Calculated properties

Q: What does r2SCAN give for the (110) cubic WO₂ surface (Fm-3m, no. 225) (3.5 Å thick film)?
A: The work function is 3.90 eV.
In experiments on WO2 (P21/c), the work function is 4.95 eV.

Task: estimate the LDA result for the (100) tetragonal ScRhCu₂ surface (I4/mmm, no. 139) (3.7 Å thick film).
Answer: work function 3.24 eV

Q: What does PBEsol give for a (110) film of CaZnIn4 (about 13 Å thick (on the ordered crystal's own axes), with Sr for the outermost Ca)?
A: The work function is 3.41 eV.

Task: estimate the HSE06 result for a (100) film of AuIn3 (about 10 Å thick, with Ag for the outermost In) (remark: doubtful: the cells may differ in a second way, such as a distortion that only some of them made, so their differences needn't come from the stated change).
Answer: work function 4.36 eV

Task: estimate the MS0 result for the (10-10) rhombohedral ScHfP₂ surface (R-3m, no. 166) (5.3 Å thick film).
Answer: work function 4.18 eV

Q: What does r2SCAN give for a slab model of the (110) surface of NbAu₂Ag (t ≈ 8 Å, outermost Ag atoms replaced with Li)?
A: The work function is 4.17 eV.

Q: What does LDA give for the (111) cubic PdZn₃ surface (Pm-3m, no. 221) (8.8 Å thick film)?
A: The work function is 4.92 eV.

Q: What does r2SCAN give for the (10-10) surface of Zr2Ni4InGa (P-3m1) (3.6 Å film)?
A: The work function is 3.69 eV.

Q: What does r2SCAN+D3(BJ) give for the (100) surface of TiTaCu (P4/nmm) (8.0 Å film)?
A: The work function is 3.62 eV.

Q: What does r2SCAN give for the (010) orthorhombic Ti₄Ni₂P₃ surface (Amm2, no. 38) (10.7 Å thick film) (remark: doubtful: the smearing may have much effect on the result)?
A: The work function is 3.63 eV.

Q: What does HSE06 give for the (100) tetragonal SrMg₂PtSi surface (I4mm, no. 107) (11.0 Å thick film)?
A: The work function is 3.65 eV.

Task: estimate the PBEsol result for the (010) orthorhombic ordered HfZr₀.₅Ti₀.₅N surface (Amm2, no. 38) (11.2 Å thick film).
Answer: work function 3.62 eV

Q: What does PBEsol give for a slab model of the (10-10) surface of Ti₃In₃Al₂ (thickness t ≈ 13 Å (ordered-cell indices), Ga substitution at the outermost Al sites)?
A: The work function is 3.93 eV.

Task: estimate the HSE06 result for a slab model of the (110) surface of Ir₄Co₅ (film thickness ~11 Å, {100}-oriented with respect to the parent cubic axes, Ni in place of the outermost Co) (remark: doubtful).
Answer: work function 4.54 eV

Task: estimate the PBEsol result for the (101) tetragonal Mg₄NiCu surface (P4/mcc, no. 124) (4.0 Å thick film).
Answer: work function 3.52 eV

Q: What does PBEsol give for the (101) tetragonal CaY₂Zn₂ surface (P4/mbm, no. 127) (11.8 Å thick film)?
A: The work function is 3.09 eV.

Q: What does LDA give for the (010) monoclinic Sc₅ZrN₆ surface (C2/m, no. 12) (4.8 Å thick film)?
A: The work function is 3.14 eV.

Task: estimate the LDA result for the (010) monoclinic IrPdSi₂ surface (P2₁/m, no. 11) (8.8 Å thick film).
Answer: work function 5.04 eV

Task: estimate the MS-B86bl result for the (100) orthorhombic Ru₃Ir surface (Pmmn, no. 59) (8.5 Å thick film).
Answer: work function 5.08 eV

Task: estimate the MS1 result for the (11-20) rhombohedral ScSnO₂ surface (R-3m, no. 166) (9.6 Å thick film).
Answer: work function 3.37 eV

Q: What does SOGGA give for the (11-20) rhombohedral CuGePS surface (R3m, no. 160) (5.6 Å thick film)?
A: The work function is 5.23 eV.

Q: What does r2SCAN give for the (110) tetragonal Zr₂NbBi surface (P4/mmm, no. 123) (15.5 Å thick film)?
A: The work function is 4.06 eV.

Q: What does N12 give for the (010) monoclinic Y₃Ru₂Ge₄ surface (C2/m, no. 12) (8.6 Å thick film)?
A: The work function is 3.51 eV.

Task: estimate the LDA result for the (110) surface of ZrTi4Co (P4/mmm) (8.3 Å film).
Answer: work function 3.48 eV

Task: estimate the r2SCAN+SOC result for the (100) tetragonal LaIr₂GeP surface (P4/nmm, no. 129) (6.2 Å thick film).
Answer: work function 3.97 eV

Q: What does PBEsol give for the (10-10) hexagonal TiRhP surface (P-62m, no. 189) (10.8 Å thick film)?
A: The work function is 3.77 eV.

Task: estimate the PBEsol result for the (100) tetragonal Mn₃P surface (I-4, no. 82) (8.8 Å thick film) (remark: doubtful).
Answer: work function 4.39 eV

Task: estimate the SG4 result for a (100) film of PdCu3 (about 7 Å thick).
Answer: work function 4.62 eV

Task: estimate the r2SCAN-L result for a (001) film of Ir2Ni (about 12 Å thick ({110} on the underlying cubic axes)).
Answer: work function 4.60 eV

Q: What does SG4 give for a (110) film of WRh8 (about 11 Å thick ({100} on the underlying cubic axes), with Pt for the outermost Rh)?
A: The work function is 5.19 eV.

Q: What does PBEsol give for the (010) orthorhombic Ta₂NbW₃ surface (Cmmm, no. 65) (13.6 Å thick film)?
A: The work function is 4.77 eV.

Q: What does OFR2 give for the (001) orthorhombic Nb₂MoGe₆ surface (C222, no. 21) (6.7 Å thick film)?
A: The work function is 4.09 eV.